Computed values

compound  functional  ideal work of separation (W_sep) [J m-2]  shortest interatomic distance across the interface [Å]  CPD [eV]
VN (100)/NiB (010) interface  r2SCAN+rVV10  2.57  1.93  -1.40